DFT results

Q: What does PBEsol give for O at the N position (site 10 of 16) in triclinic Ge7 N16 Si5 (P1) (1/16 substitution) (remark: doubtful: it includes the strain energy of another functional's geometry)?
A: The substitution energy is -0.1 eV.

Q: What does PBEsol give for Br at the Te position (next to 3 Ag and 1 As) in orthorhombic Ag1 As2 Cu1 Te2 (Pmn2₁) (1/8 substitution) (remark: doubtful: it includes the strain energy of another functional's geometry)?
A: The substitution energy is -0.1 eV.

Q: What does TPSS give for Ce at the Si position in beta-Si₃N₄ (1/12 substitution) (remark: doubtful: it includes the strain energy of another functional's geometry)?
A: The substitution energy is 3.3 eV.

Task: estimate the PET-OMat-S (machine-learned potential) result for P at the Te position in hexagonal Ga1 In1 Se1 Te1 (P6̄m2) (1/8 substitution) (remark: doubtful: it includes the strain energy of another functional's geometry).
Answer: substitution energy 0.9 eV

Task: estimate the PBEsol result for Sn at the In position in rhombohedral indium aluminum sulfide (InAlS₃) (R3c) (1/6 substitution) (remark: doubtful: it includes the strain energy of another functional's geometry).
Answer: substitution energy 0.9 eV

Q: What does LDA give for C at the Ge position in rhombohedral Ge1 Si1 (R3̄m) (1/14 substitution) (remark: doubtful: it includes the strain energy of another functional's geometry)?
A: The substitution energy is 1.6 eV.

Task: estimate the LDA result for Pb at the Al position in monoclinic Al1 B4 Ga1 N6 (Cm) (1/6 substitution) (remark: doubtful: it includes the strain energy of another functional's geometry).
Answer: substitution energy 10.3 eV

Q: What does PBE give for vanadium at the Pt position in a sheet of platinum telluride (PtTe₂) (1/12 substitution)?
A: The substitution energy is 1.0 eV.

Task: estimate the PET-OMat-S (machine-learned potential) result for Pd substituting for Cu in AlCu (R-3m) (1 in 16).
Answer: substitution energy -1.2 eV

Task: estimate the PBEsol+D3 result for Zn substituting for Al in Ga3AlAs4 (I222) (under +0.5% of biaxial strain in the (100) plane, 1 in 4) (remark: doubtful: it includes the strain energy of another functional's geometry).
Answer: substitution energy 1.1 eV

Q: What does PBE give for Ta at the Mo position (site 3 of 3) in orthorhombic tungsten molybdenum sulfide (WMo₃S₈) (Pmm2) (1/6 substitution) (remark: doubtful: it includes the strain energy of another functional's geometry)?
A: The substitution energy is -0.7 eV.

Q: What does rVV10 give for Br at the Se position (next to 3 Ge) in orthorhombic Ge1 Se2 Sn1 (Pmn2₁) (1/16 substitution) (remark: doubtful)?
A: The substitution energy is 0.0 eV.

Task: estimate the SevenNet-0 (machine-learned potential) result for P at the As position in trigonal gallium arsenide (GaAs) (P3m1) (1/18 substitution).
Answer: substitution energy -0.2 eV

Task: estimate the AM05 result for P at the Se position (site 2 of 2) in orthorhombic Ga1 Se1 Te1 Tl1 (Ama2) (1/8 substitution) (remark: doubtful: it includes the strain energy of another functional's geometry).
Answer: substitution energy 1.9 eV

Task: estimate the optB88-vdW result for Ga at the Sn position in tetragonal copper zinc tin selenide (Cu₂ZnSnSe₄) (I4̄2m) (1/4 substitution) (remark: doubtful: it includes the strain energy of another functional's geometry).
Answer: substitution energy -0.6 eV

Task: estimate the PBE result for Cl substituting for N (next to 4 Hf and 2 Zr) in HfZrN2 (P-1) (1 in 16) (remark: doubtful).
Answer: substitution energy 4.3 eV

Task: estimate the SevenNet-l3i5+D3(BJ) (machine-learned potential) result for Br at the S position (site 3 of 3) in trigonal Hf3 S3 Se7 Zr2 (P3m1) (1/9 substitution).
Answer: substitution energy 0.0 eV

Task: estimate the MACE-MPA-0+D3(BJ) (machine-learned potential) result for P at the O position (4-fold site) in hexagonal La₂O₃ (P3̄m1) (1/18 substitution).
Answer: substitution energy 6.6 eV

Task: estimate the PET-MAD-S 1.6+D3(BJ) (machine-learned potential) result for Zn at the In position (site 2 of 4) in trigonal In4 S1 Se2 Te1 (P3m1) (1/16 substitution).
Answer: substitution energy 0.5 eV

Task: estimate the r2SCAN result for Ti substituting for V in ZnV2O6 (C2) (1 in 8) (remark: doubtful: it includes the strain energy of another functional's geometry).
Answer: substitution energy 0.7 eV

Q: What does PBE give for N at the S position (next to 3 Nb) in hexagonal niobium molybdenum sulfide (NbMoS₄) (P6̄m2) (1/16 substitution) (remark: doubtful: it includes the strain energy of another functional's geometry)?
A: The substitution energy is 1.2 eV.

Q: What does PBEsol+D3(BJ) give for Sn at the Ga position in rhombohedral gallium aluminum oxide (GaAlO₃) (R32) (1/8 substitution) (remark: doubtful: it includes the strain energy of another functional's geometry)?
A: The substitution energy is 3.4 eV.

Q: What does PBEsol give for N substituting for O (site 4 of 4) in Re2MoO9 (Cmmm) (1 in 18)?
A: The substitution energy is 3.7 eV.

Q: What does r2SCAN give for a substitutional Bi atom in trigonal Te (1/27 substitution) (remark: doubtful)?
A: The substitution energy is -0.1 eV.